Q: What does r²SCAN+U give for double perovskite La₂ZnMnO₆?
A: The b-axis hole mass mh,b is 1.2 m₀, the hole effective mass at 14° from the a axis is 1.8 m₀ and the mh* (14° from c*) is 2.2 m₀.

Task: estimate the r²SCAN result for Ca₃IrGa₃ in No. 12.
Answer: imaginary part of the interband dielectric function at 3 eV 7.2 and imaginary part of the interband dielectric function at 5 eV 5.6